Crystal	Space group	System	Theory	Remark	γ_eng at τ_peak [%]
TiSi2	No. 180	C40-type structure, fully relaxed shear deformation in the (11-21)[-12-1-3] system	DFT (PBEsol)	not checked against measurements	26.8
AuSn	No. 194	NiAs-type phase, under pure shear stress on (10-10) along [-12-10]	RPBE	not checked against measurements; the structure may change to another form before the highest stress; in r2SCAN an instability sets in before the peak	32.6
Ti2N	No. 136	anti-rutile-type structure, in shear on (010) along [001], other stresses relaxed	r2SCAN meta-GGA	not checked against measurements	17.5